Simulation summary

Br-substituted, OH-terminated amorphous Al<sub>2</sub>O<sub>3</sub> (rearranged, 0.9 OH nm⁻² replaced), in-plane supercell area: 1.11 nm2 by r2SCAN+rVV10 (remark: from a provisional projection; one patch of a glass that a learned potential made) => mean ICOHP per Br-Al bond, added Br with 1 Al neighbors -6.15 eV, mean Br-Al bond order (ICOBI) for added Br bonded to 1 Al 0.78
initially unpassivated aluminum (111) surface with bromine adsorbed to an areal density of 10.9 atoms/nm², in-plane supercell area: 0.83 nm2 by r2SCAN+rVV10 (remark: a rebuilt layer, which a real surface needn't reach; from a provisional projection) => mean ICOHP per Br-Al bond, added Br with 1 Al neighbors -6.60 eV, mean Br-Al bond order (ICOBI) for added Br bonded to 1 Al 0.93